DFT results

compound	theory	remark	energy change on adsorbing an isolated atom on the surface (negative if bound) [eV]
a single Al adatom on Si(100)-(2×1), with one Cl on each dimer atom	r2SCAN+rVV10	this method missed its lab check on metal adatoms; a lower site between the capping atoms may have been missed; may depend on the cell and k-mesh	-1.709
single Ti adatom on the Mo(100) surface	r2SCAN+rVV10	this method missed its lab check on metal adatoms; the slab's magnetism may be an artefact	-5.264
single Ru adatom on the Hf(0001) surface	r2SCAN+rVV10	this method missed its lab check on metal adatoms; the slab's magnetism may be an artefact	-6.545
single C adatom on clean AlN(10-10)	HSE06+D3(BJ)//r2SCAN+rVV10	not checked against measurements	-4.430